Simulation summary

Task: estimate the HISS result for H interstitial near the nitrided SiO2/4H-SiC interface on the polar faces (4.9 Å into the 4H-SiC from interface 1, the Si face, (0001), of 4H-SiC against nitrided SiO2, bonded to 1 C + 1 Si at charge +1, bonded to 4 Si at charge -1) (remark: one site in one model; shallow levels aren't counted; its depth differs with its charge).
Answer: stable charge state at the VBM of 4H-SiC 1 e and stable charge q for a Fermi energy at the 4H-SiC conduction-band edge -1 e

Task: estimate the DFT-HSE06 result for an O vacancy near the Al2O3/4H-SiC(0001) interface (5.9 Å from the Si-face 4H-SiC (0001) interface (interface 1) into the amorphous Al2O3, bonded to 3 Al) (remark: one site in one model; shallow levels aren't counted; includes a wider rearrangement of the stack; a lower structure may be missing).
Answer: stable charge state at the VBM of 4H-SiC 2 e and stable charge q for a Fermi energy at the 4H-SiC conduction-band edge 0.00 e